Computed values

PBEsol ΔSCF on r²SCAN geometries run on wurtzite GaN [P63mc], B on Ga's site next to F on N's site, charge 0, atom: B with 1 F at 1.44 Å and 3 N at 1.61 Å, part of the defect (remark: such values missed their lab check, which had only other elements) finished: B 1s XPS chemical shift vs. B on the Ga site (q = 0) = 0.30 eV
r²SCAN ΔSCF on r²SCAN+rVV10 geometries run on H/Si₀.₅Ge₀.₅(100)-(2×1) with two H per dimer, one on each atom, Br atom (bonded to Hf; one of 4 alike) of intact adsorbed HfBr4, coverage = 0.82/nm2 (remark: not checked against measurements; one random arrangement of the alloy) finished: Br 3d5/2 core-level shift with respect to Hf-bound Br in gaseous HfBr₄ = -1.79 eV, initial-state contribution to the Br 3d5/2 core-level shift relative to Br bonded to Hf in gas-phase HfBr₄ = -0.50 eV, screening contribution to the Br 3d5/2 binding energy shift with respect to Br bound to Hf in gaseous HfBr₄ = -1.29 eV
transition-state theory on optB88-vdW//r²SCAN+rVV10 run on clean (001) surface of C54-type TiSi₂, MoCl5 adsorbed on a full inhibitor layer of (dimethylamino)trimethylsilane (bound by SiMe3(NMe2) → SiC3H9* + C2H6N*; 1.3 per nm²), less one molecule per cell,, lateral cell area 1.57 nm², under 10 Pa of gas (remark: not checked against measurements; the inhibitors move aside, over an unknown barrier; the slab has a lower form; with estimated vibrations) finished: log10 of the fractional coverage of physisorbed or chemisorbed intact molecules in equilibrium with the gas at 400 °C, not counting reactions = 0.0
r²SCAN+rVV10 run on β-ZrF₄ (-111) surface, top Zr atom (originally bonded to 6 F) carrying 3 Cl (the surface has 3 F fewer), periodic surface cell, 1.80 nm² in area (remark: a state may be metastable) finished: Zr Bader charge = 2.66 e, total Bader charge of the ligands = -1.82 e, Δz(Zr), outward positive = 0.22 angstrom, minimum Zr-surface bond length = 2.07 angstrom, remaining surface coordination of the Zr atom, ligands excluded = 3
HSE06 hybrid DFT run on CN at an selenium site in freestanding monolayer 2H-MoSe₂ (remark: not checked against measurements) finished: formation energy when neutral (from graphite, N2 gas and solid Se) = 3.56 eV
binary-encounter-Bethe (BEB) theory on Hartree-Fock orbitals with an ωB97M-V threshold run on gaseous CF3COF, name: trifluoroacetyl fluoride (remark: not checked against measurements) finished: 15 eV total electron ionisation (EI) cross-section = 0.0916 Å², 20 eV total electron ionisation (EI) cross-section = 0.504 Å², 30 eV total electron ionisation (EI) cross-section = 2.52 Å², 50 eV total electron ionisation (EI) cross-section = 5.26 Å², 70 eV total electron ionisation (EI) cross-section = 6.58 Å², 100 eV total electron ionisation (EI) cross-section = 7.30 Å²
r²SCAN+rVV10 run on a free-standing (011) film of 8 cation layers cut from monoclinic (P21/c) ZrO2, with 3 NH3 taken up on each face per 38 Å² cell (remark: not checked against measurements) finished: ⟨d_bond⟩ in cation layer 1 from the surface (both faces averaged) = 2.159 angstrom, ⟨d_bond⟩ in cation layer 2 from the surface (both faces averaged) = 2.138 angstrom, ⟨d_bond⟩ in cation layer 3 from the surface (both faces averaged) = 2.139 angstrom, ⟨d_bond⟩ in cation layer 4 from the surface (both faces averaged) = 2.142 angstrom
rev-vdW-DF2 run on CH2C(O)CHCHCHCHCH adsorbed on Mo(110) finished: shortest C-Mo distance (adsorbate C, surface Mo) = 2.16 angstrom, shortest H-Mo distance (adsorbate H, surface Mo) = 2.08 angstrom, shortest O-Mo distance (adsorbate O, surface Mo) = 2.12 angstrom, d(C–H) in the adsorbate = 1.15 angstrom, longest carbon-carbon bond length in the adsorbate = 1.47 angstrom, d(C–O) in the adsorbate = 1.37 angstrom
r²SCAN+rVV10 run on layered hexagonal AlN doped with 33.3 cat% In, held flat, zero pressure, one Al₃₂In₁₆N₄₈ SQS finished: Al effective coordination number = 4.1, average length of bonds to Al = 1.954 angstrom, In effective coordination number = 4.6, average length of bonds to In = 2.159 angstrom, N effective coordination number = 4.0, average length of bonds to N = 2.003 angstrom
r2SCAN meta-GGA run on V_Si near the 4H-SiC/SiO₂ interface, SiO₂ on both polar faces, 6.4 Å from the SiO₂/4H-SiC(000-1) interface (C face, interface 2), on the SiC side, site bonded to 4 C (remark: one site in one model; one charge is only metastable; the same calculation in HSE06 missed its lab check) finished: defect level (-3/-4) above E_V of 4H-SiC = 2.82 eV
harmonic transition-state theory on rev-vdW-DF2 run on transfer of CH₃NC(CH₃)NCH₂ from adsorbed Ru(CH₃NC(CH₃)NCH₂) onto the Al-terminated RuAl(100) surface leaving Ru as an adatom (remark: this method missed its lab check on barriers) finished: log10 of the forward rate coefficient in s⁻¹ at 200 °C = -1.2, log10 of the forward rate coefficient in s⁻¹ at 300 °C = 1.4, log10 of the forward rate coefficient in s⁻¹ at 400 °C = 3.2, base-10 logarithm of the per-site reverse rate constant in s⁻¹ at 300 °C and unit coverages = 2.3
DFT (PBEsol) run on fluorite-type cobalt disilicide [#225], antimony replacing silicon (Sb_Si) (remark: not checked against measurements) finished: change in defect formation energy at -1.5% volumetric strain under hydrostatic deformation = 180 meV, change in defect formation energy at +1.5% volumetric strain under hydrostatic deformation = -174 meV, formation energy shift under -2% in-plane biaxial strain on (001) = 212 meV, formation energy shift under +2% in-plane biaxial strain on (001) = -160 meV, change in defect formation energy at -1% strain under uniaxial stress along [100] = 31 meV, change in defect formation energy at +1% strain under uniaxial stress along [100] = -26 meV
r²SCAN + a Boltzmann size-effect model run on Cu2 Sc1 Si2 [#139], no grain boundaries, completely diffuse surface scattering, orientation average (remark: not checked against measurements; its bulk resistivity comes from a calculation that missed its lab check) finished: ρ_film (5 nm, 295 K) = 25.9 micro-ohm cm, ρ_film (10 nm, 295 K) = 18.3 micro-ohm cm, ρ_film (20 nm, 295 K) = 14.0 micro-ohm cm, ρ_film (50 nm, 295 K) = 11.3 micro-ohm cm
r2SCAN meta-GGA run on (110) 180° domain wall in orthorhombic Pca21 Hf₀.₅Zr₀.₅O₂, with the tetragonal pattern reversed and the polar layers in register, cations ordered in planes that alternate along b (remark: not checked against measurements) finished: domain wall energy density = 177.2 mJ/m², domain-wall migration barrier for a one-step move of the whole wall, oxygen crossing the cation plane = 58.6 mJ/m², polarization jump across the wall, with O passing through the cation plane = 136.9 μC cm⁻²
HSE06 hybrid DFT run on indium gallium zinc oxide (InGaZnO₄) [#10], vacancy–zinc complex (v_O–Zn_Ga), cation-ordered structure, O site coordinated by 2 Ga + 2 Zn (mean distance 1.99 Å), total magnetic moment 1 μB for q = 0 and 0 μB for q = -1 (remark: one charge is never the lowest (negative U)) finished: generalised configuration coordinate offset ΔQ between the 0 and -1 charge states = 4.59 amu^½ Å, max. atomic displacement, 0/-1 = 0.29 angstrom
r²SCAN+rVV10//rev-vdW-DF2 run on Al(C₂H₅)Cl₂* -> Al(C₂H₅)Cl* + Cl* on γ-TiAl(110) with Al termination (remark: this method puts whole depositions too far uphill; the slab's lower magnetic state isn't used) finished: ΔE of reaction with adsorbates at infinite separation = 0.23 eV
transition-state theory on ωB97M-V//r²SCAN+rVV10 run on amorphous SiO2 with 4.1 OH per nm², reaction O-H* + Hf(MeCp)2Me(OMe) → O-Hf(MeCp)2Me* + MeOH (Hf(MeCp)2Me(OMe) = methoxo(methyl)bis(methylcyclopentadienyl)hafnium) at a full inhibitor layer of trimethoxy(propyl)silane (bound by Si(nPr)(OMe)3 + H* → SiC5H13O2* + CH4O; 2.8 per nm²), less one molecule per cell,, 1.45 nm² cell, gas at 10 Pa (remark: not checked against measurements; a spectator ligand has slipped on or left its metal; one patch of a glass that a learned potential made; the slab has a lower form; with estimated vibrations) finished: log10(k_−1/s⁻¹) for the reverse step at 250 °C = 11.3
transition-state theory on rev-vdW-DF2//r²SCAN+rVV10 run on pristine TiN(100), MoCl5 adsorbed on a full inhibitor layer of butanethiol (bound by BuSH → C4H9S* + ½ H2; 5.6 per nm²), less one molecule per cell,, lateral cell area 1.78 nm², under 10 Pa of gas (remark: not checked against measurements; the adsorbed precursor is ionized, so this holds only at about one per cell; the reference layer relaxed to a lower form; with estimated vibrations) finished: log10 of the fractional coverage of physisorbed or chemisorbed intact molecules in equilibrium with the gas at 400 °C, not counting reactions = -7.0
r²SCAN+rVV10 run on adsorbed Au cluster of size n = 5 on Ta(110), minimum-energy surface-parallel geometry finished: minimum intra-cluster Au-Au bond length = 2.85 angstrom, shortest adsorbate–Ta(surface) distance = 2.68 angstrom, cluster net charge from Bader analysis = -3.36 e, net Hirshfeld spin moment of the cluster = 0.0 Bohr magnetons, adhesion energy of the cluster to the support, without cluster relaxation energy (positive = attractive) = 17.82 eV
LC-ωPBE-D3(BJ)/SMD//B3LYP-D4 run on Ge–Si bond-breaking reaction of the SiGe model cluster GeH₂(SiH₃)-SiH₃ with HF and HCl in water, direct mechanism with no adduct intermediate, 3 additional explicit waters, preformed etchant complex at 1 mol/L (remark: this method missed its lab check; the change with temperature is unreliable; ωB97M-V's barriers for Ge and SiGe are far above those from measured etch rates) finished: log10 of the reaction rate per bond in 1/s from the Eyring equation at 80 °C with the preassociated etchant complex at 1 M = -14.7
PBEsol on r²SCAN+rVV10 geometries run on free-standing HfO₂ slab (parent phase: polar orthorhombic Pca21, orientation: (011), cation layers: 4), 1 by 2 cell, polar axis c, positive face gains and negative face loses 1 O²⁻ per 74 Å² cell, face names follow the film's polarization when cut (remark: not checked against measurements; the film left that phase as it relaxed, and what it became depends on the search) finished: surface excess energy per unit area relative to the parent crystal, averaged over both sides = 1.453 J m⁻², E − E(bulk monoclinic P21/c) = 902.0 meV per cation, energy change relative to the bare film per pair of surface charges added (negative = favorable) = -2.725 eV, vacuum level of the positively polarized surface relative to the negatively polarized surface = 0.73 eV
harmonic transition-state theory on r²SCAN+rVV10//rev-vdW-DF2 run on *HCN → *CH + *N over Ru(10-15) (remark: the same calculation in rev-vdW-DF2 missed its lab check on barriers) finished: log10 of the forward rate coefficient in s⁻¹ at 200 °C = 3.9, log10 of the forward rate coefficient in s⁻¹ at 300 °C = 5.5, log10 of the forward rate coefficient in s⁻¹ at 400 °C = 6.6, base-10 logarithm of the per-site reverse rate constant in s⁻¹ at 300 °C and unit coverages = 0.5, common logarithm of the reaction probability per molecule striking the surface from the gas at 300 °C = 0.0
r2SCAN meta-GGA run on diamond cubic elemental silicon [#227], oxygen–nitrogen complex (Oᵢ–Nᵢ), charge -1, Cs symmetry, local vibrational mode: the 4th highest of 5 finished: ν_harm(¹⁸O) − ν_harm(¹⁶O) for isotopic substitution of the defect O = -6.2 1/cm
ωB97M-V//ωB97X-D3(BJ) run on the gas-phase dissociative ionization e⁻ + BH(NH3) → B(NH3)⁺ + H + 2 e⁻ (remark: not checked against measurements; a ground state's spin is unsure) finished: thermochemical threshold at 0 K = 9.44 eV
r²SCAN+rVV10 on r²SCAN geometries run on interstitial In in OH-containing a-SiO₂ at one OH group per six Si, defect charge +1, ensemble average over cells (remark: not checked against measurements; the glass is a bond-switching model) finished: effective migration barrier over 10 Å, measured from the lowest site = 0.99 eV
HSE06 on r²SCAN geometries run on amorphous In-Zn-O with In:Zn = 1:2, Zn atom (neighbours O at 1.86, 1.94, 1.98 and 2.23 Å; nearest metal Zn at 2.79 Å; 2.59 Å from the defect) at interstitial H (charge +1; as a hydroxyl; nearest metals Zn at 2.4 Å, Zn at 2.6 Å, Zn at 2.6 Å, In at 2.7 Å and Zn at 2.8 Å) (remark: such values missed their lab check; a learned potential made the glass; the sign means little, as η is near 1) finished: electric quadrupole interaction constant C_Q(⁶⁷Zn) = -34.9 MHz, asymmetry parameter η of the electric field gradient tensor = 0.95
scalar-relativistic LDA run on isolated neutral O–W atom pair, lowest potential curve found, separated-atom asymptote set to zero (remark: not checked against measurements; lacks spin-orbit coupling, which matters here) finished: interatomic potential energy U(r) at r = 0.8 Å = 141.6 eV, interatomic potential energy U(r) at r = 0.9 Å = 77.78 eV, interatomic potential energy U(r) at r = 1 Å = 41.36 eV, interatomic potential energy U(r) at r = 1.1 Å = 19.42 eV, interatomic potential energy U(r) at r = 1.2 Å = 6.199 eV, interatomic potential energy U(r) at r = 1.3 Å = -1.657 eV
DFT (PBEsol) run on hydroxylated (0001) surface of α-Al₂O₃ at a bridging OH coverage of 15.3 nm⁻², band of the O-H stretch of hydrogen-bonded OH bonded to two Al and Hf (2 modes per cell) at the reacting site after the step O-H* + HfI4 → O-HfI3* + HI, computational cell 1.4 nm² in area (remark: not checked against measurements; the product may have lower forms) finished: IR band intensity per simulation cell (electric field along the surface normal) = 16 km/mol
DFT-LDA run on fcc Ir Σ9 (221)[1-10] symmetrical tilt grain boundary containing Mn, on Ir sites, solute coverage 1.13 atoms/nm² finished: magnetic moment at the Mn solute site = 2.42 Bohr magnetons
HSE06 hybrid DFT run on an N dangling bond (backed by three Ga) near the interface of Si3N4 on the polar faces of Al0.25Ga0.75N, 0.9 Å into the Al0.25Ga0.75N from interface 2, the N face, (000-1), of Al0.25Ga0.75N against Si3N4, total charge 0, reaction: N• + H2 → N-H + H (remark: one path at one site in one model; the released atom ends up bonded, not free; not checked against measurements) finished: reverse barrier = 1.18 eV
optB88-vdW//r²SCAN+rVV10 run on a-Si₃N₄ with 4.3 NH₂/nm² and 4.3 NH/nm², reaction N-H* + MoCl5 → N-MoCl4* + HCl at a full inhibitor layer of 2,2,6,6-tetramethyl-3,5-heptanedione (enol) (bound by Hthd + NH2* → C11H19O2* + NH3; 1.7 per nm²), 1.16 nm² of surface per supercell (remark: not checked against measurements; a higher saddle may lie on the way; from a constrained structure, not a true saddle; its edge-sharing tetrahedra may be unusually reactive; one patch of a glass that a learned potential made; the slab has a lower form) finished: ΔE_TS (vs. separated reactants) = 0.96 eV, ΔE_TS, inhibited minus uninhibited surface, each at its best site = 1.98 eV
DFT (PBEsol) run on Al-doped rutile TiO₂ with 2 Al replacing Ti and 1 O vacancy per 8 formula units, (110) film with in-plane lattice fixed to IrO₂, most favorable arrangement found, space group Cm, No. 8, a ≤ b in the ideal rutile frame (remark: the same calculation in PBEsol on the r2SCAN+rVV10 structure missed its lab check) finished: ε_∞,aa = 5.65, ε^∞_bb = 5.65, ε_∞ (E ∥ c) = 6.04